First-principles data

Within rev-vdW-DF2, trigonal ScGe₂SbS₅ (P3m1) ((0001) in-plane biaxial strain of +2%) is found to have a lattice strain Δd/d_0 of the (0001) planes of -1.493 %.
trigonal In₂AlN₃ (P3m1) ((0001) in-plane biaxial strain of -2%) was studied in GGA-PBE, where its lattice strain Δd/d_0 of the (0001) planes equals 1.224 %.
rhombohedral Ga₄Se₃S (R3m) ((0001) in-plane biaxial strain of -1.6%) was studied in PBE+D3(BJ), where its lattice strain Δd/d_0 of the (0001) planes equals 0.941 %.
Within PBE+D3(BJ), hexagonal ZrWS₄ (P6̄m2) ((0001) in-plane biaxial strain of +2%) is found to have a lattice strain Δd/d_0 of the (0001) planes of -0.629 %.
ZrSnTe4 (P-3m1) (-0.5% biaxial strain in the (0001) plane) was studied in r2SCAN+D3(BJ), where its lattice strain Δd/d_0 of the (0001) planes equals 0.449 %.
trigonal GaAlN₂ (P3m1) ((0001) in-plane biaxial strain of -3%) was studied in GGA-PBEsol, where its lattice strain Δd/d_0 of the (0001) planes equals 1.510 %.
hexagonal Ge₃Si₃N₈ (P6̄) ((0001) in-plane biaxial strain of +1%) was studied in GGA-PBE, where its lattice strain Δd/d_0 of the (0001) planes equals -0.390 %.
Within r²SCAN, Nb₂CAs MAX phase ((0001) in-plane biaxial strain of -2.4%) is found to have a lattice strain Δd/d_0 of the (0001) planes of 2.340 %.